Calculated properties

Formula & System & Functional & Remark & ⁷¹Ga NMR quadrupolar coupling parameter C_Q [MHz] & Asymmetry η$_Q$ of the quadrupole coupling tensor \\
\hline
non-crystalline InGaZnO$_4$ formed by cooling at 3 kelvin per picosecond & Ga atom (bonded to 4 O; 2.76 Å from the defect) at an O vacancy holding one H (charge +1; as H on metal; the missing O was bonded to 3 Ga; nearest metals Ga at 1.6 Å, Ga at 2.1 Å, Ga at 2.7 Å, Ga at 2.8 Å and In at 3.3 Å) & DFT (r2SCAN) & such values missed their lab check; a learned potential made the glass; includes a lasting rearrangement of the glass & 14.3 & 0.79 \\